an adlayer of N(CH3)3 on Al-terminated RuAl(100), 1.07 nm² cell
functional: rev-vdW-DF2
work function (0.9 per nm²): 2.51 eV
mean Bader charge per adsorbate (0.9 per nm²): -0.15 e
work function (1.9 per nm²): 1.98 eV
mean Bader charge per adsorbate (1.9 per nm²): -0.18 e
work function (2.8 per nm²): 1.77 eV
mean Bader charge per adsorbate (2.8 per nm²): -0.20 e

S-covered Mo(110) at a coverage of 10.7 S atoms/nm², starting from the clean surface, in-plane supercell area: 0.84 nm2
functional: RPBE//r²SCAN+rVV10
remark: r2SCAN+rVV10 missed its lab check on level shifts
work function: 4.98 eV
change in work function from the unmodified surface: 0.60 eV

V grown pseudomorphically on Rh(100), film thickness of 2 monolayers
functional: r²SCAN+rVV10
work function: 3.68 eV
shortest distance from the first layer to substrate Rh: 2.58 Å
magnitude of the top layer's Hirshfeld spin moment per atom: 2.12 μB
top layer's d-band centre relative to the Fermi level: 0.47 eV

Al-terminated γ-TiAl(110) bearing a CH3CH(CH3)O adlayer, periodic surface cell of 1.37 square nanometres
functional: rev-vdW-DF2
remark: the surface itself rearranges; may be far too high, as forms that rebuild the surface were set aside
work function (7.3 per nm²): 2.94 eV
mean Bader charge per adsorbate (7.3 per nm²): -0.93 e

Co grown pseudomorphically on Re(0001), film thickness of 3 monolayers
functional: r²SCAN+rVV10
work function: 4.38 eV
shortest distance from the first layer to substrate Re: 2.62 Å
Bader charge per atom of the first layer: 0.01 e
magnitude of the top layer's Hirshfeld spin moment per atom: 2.05 μB
top layer's d-band centre relative to the Fermi level: -1.92 eV

N(CH3)2 overlayer on NiSi(111) with both Ni and Si exposed, periodic surface cell of 1.16 square nanometres
functional: rev-vdW-DF2
work function (3.5 per nm²): 3.69 eV
mean Bader charge per adsorbate (3.5 per nm²): -0.74 e
work function (4.3 per nm²): 3.61 eV
mean Bader charge per adsorbate (4.3 per nm²): -0.74 e
work function (5.2 per nm²): 3.44 eV
mean Bader charge per adsorbate (5.2 per nm²): -0.74 e

I adatom layer on the (0001) face of ruthenium, periodic surface cell of 1.02 square nanometres
functional: rev-vdW-DF2
work function (6.9 per nm²): 4.61 eV
mean Bader charge per adsorbate (6.9 per nm²): -0.19 e
work function (7.9 per nm²): 4.90 eV
mean Bader charge per adsorbate (7.9 per nm²): -0.15 e
work function (8.8 per nm²): 4.56 eV
mean Bader charge per adsorbate (8.8 per nm²): -0.15 e

Br-covered Cu(110) at a coverage of 2.8 Br atoms/nm², starting from the clean surface, in-plane supercell area: 0.72 nm2
functional: rev-vdW-DF2//r²SCAN+rVV10
remark: r2SCAN+rVV10 missed its lab check on level shifts
work function: 5.31 eV
change in work function from the unmodified surface: 0.59 eV

TiN(100) slab, initially bare, with Cl surface coverage of 8.4 atoms per square nanometre, in-plane supercell area: 0.71 nm2
functional: RPBE//r²SCAN+rVV10
work function: 5.89 eV
change in work function from the unmodified surface: 3.25 eV

an adlayer of atomic O on Sc/Si-terminated ScSi(010) (axes c < a < b), 1.16 nm² cell
functional: rev-vdW-DF2
remark: the surface itself rearranges; lies above a mixture of thinner and denser layers in rev-vdW-DF2; the program warned about an electronic state
work function (2.6 per nm²): 3.56 eV
mean Bader charge per adsorbate (2.6 per nm²): -1.37 e
work function (9.5 per nm²): 4.09 eV
mean Bader charge per adsorbate (9.5 per nm²): -1.45 e
work function (12.0 per nm²): 4.66 eV
mean Bader charge per adsorbate (12.0 per nm²): -1.44 e

hexagonal tungsten carbide (WC) (P-6m2), freestanding 1.77-nm-thick (10-10)-oriented thin film, C-terminated upper face, dissimilar lower face, 14 atomic layers
functional: RPBE on rescaled r²SCAN geometries
remark: this method missed its lab check on elements' work functions
work function (mean of the top and bottom faces): 5.19 eV

cubic gold (Au) (Fm-3m), freestanding 0.41-nm-thick (100)-oriented thin film, 2-layer slab
functional: r²SCAN
remark: this method missed its lab check on elements' work functions
work function: 5.34 eV

cubic cobalt disilicide (CoSi2) (Fm-3m), freestanding 1.84-nm-thick (111)-oriented thin film, slab of 18 atomic layers cleaved to leave Si 0.77 Å above the underlying Co plane on each face, upper face carrying an ordered array of 8.2 F adatoms per nm²
functional: PBEsol on rescaled r²SCAN geometries
remark: this method missed its lab check on elements' work functions; partly reconstructed from the ideal cut
work function (mean of the top and bottom faces): 5.91 eV

cubic ruthenium monosilicide (RuSi) (Pm-3m), freestanding 1.02-nm-thick (100)-oriented thin film, atomic layers: 7, termination: Si on both faces
functional: r²SCAN
remark: this method missed its lab check on elements' work functions; magnetic here, unlike the bulk, perhaps spuriously
work function: 5.14 eV

single Rh atom on free-standing graphene with a V_C monovacancy, 4% biaxial tensile strain, adatom binding site, substrate supercell of 71 atoms
functional: r²SCAN+rVV10
work function (on the atom's side): 4.31 eV

C6H6 adlayer on the Si-terminated (10-11) surface of hexagonal MoSi2, periodic surface cell of 1.07 square nanometres
functional: rev-vdW-DF2
remark: a forced packing, past saturation
work function (2.8 per nm²): 4.15 eV
mean Bader charge per adsorbate (2.8 per nm²): -1.00 e

bare platinum(111), inhibitor layer of acetylacetone (enol) (bound by Hacac → C5H7O2* + ½ H2), 1.67 nm² surface unit cell, packing density 0.6 molecules/nm²
functional: r²SCAN+rVV10
remark: the first product reacted further
work function: 5.13 eV

NiAl(110) slab, initially bare, with Br surface coverage of 1.1 atoms per square nanometre, in-plane supercell area: 0.92 nm2
functional: r²SCAN+rVV10
remark: this method missed its lab check on level shifts
work function: 4.75 eV
change in work function from the unmodified surface: -0.13 eV

cubic tungsten (W) (Im-3m), freestanding 0.67-nm-thick (110)-oriented thin film, 3-layer slab
functional: r²SCAN
remark: this method missed its lab check on elements' work functions
work function: 4.91 eV

pseudomorphically strained Zr thin film on an adsorbate-free cubic TaN(100) substrate, 1 ML thick
functional: r²SCAN+rVV10
remark: depends on the slab's thickness, as the crystal is unstable; a soft, vacancy-free slab, unlike the real crystal; the slab's layers can slide, which moves energies by 0.2 eV
work function: 4.07 eV
shortest distance from the first layer to substrate N: 2.30 Å
Bader charge per atom of the first layer: 0.61 e
magnitude of the top layer's Hirshfeld spin moment per atom: 0.42 μB
top layer's d-band centre relative to the Fermi level: 1.41 eV

pseudomorphic Fe on W(100), 1 monolayer
functional: r²SCAN+rVV10
remark: the slab's magnetism may be an artefact
work function: 4.09 eV
shortest distance from the first layer to substrate W: 2.61 Å
Bader charge per atom of the first layer: 0.02 e
magnitude of the top layer's Hirshfeld spin moment per atom: 3.28 μB
top layer's d-band centre relative to the Fermi level: -1.51 eV

an adlayer of atomic O on Si-terminated TaSi2(10-12), 1.53 nm² cell
functional: rev-vdW-DF2
remark: the surface itself rearranges; may be far too high, as forms that rebuild the surface were set aside
work function (19.6 per nm²): 5.40 eV
mean Bader charge per adsorbate (19.6 per nm²): -1.52 e

pseudomorphic Zr on bare ZrN(100), 1 monolayer
functional: r²SCAN+rVV10
work function: 3.97 eV
shortest distance from the first layer to substrate N: 2.23 Å
Bader charge per atom of the first layer: 0.28 e
magnitude of the top layer's Hirshfeld spin moment per atom: 0.70 μB
top layer's d-band centre relative to the Fermi level: 1.47 eV

Ag grown pseudomorphically on Nb(110), film thickness of 3 monolayers
functional: r²SCAN+rVV10
work function: 4.38 eV
shortest distance from the first layer to substrate Nb: 2.88 Å
Bader charge per atom of the first layer: -0.28 e
magnitude of the top layer's Hirshfeld spin moment per atom: 0.00 μB
top layer's d-band centre relative to the Fermi level: -4.32 eV